Computed values

Crystal; Symmetry; Theory; Result
Hf8N5; P-4m2; the bands' velocities (r²SCAN, with PBEsol's spin-orbit correction); unscreened plasma frequency ωp from the r²SCAN functional 3.27 eV
Sr6RhPt; P-31c; r²SCAN; "unscreened plasma frequency ωp from the r²SCAN functional 1.99 eV; ρ(300 K) for 8 nm × 8 nm wire from r2SCAN 65.5 μΩ cm; r2SCAN electron-phonon resistivity at 77 K in the Ziman approximation 8.58 μΩ cm; electron mean free time in the Drude model at 300 K 32.2 fs; phonon-limited temperature coefficient of resistivity α (r2SCAN, 300 K) 0.340 % per K; r2SCAN electrical resistivity anisotropy ratio (max/min) 1.36"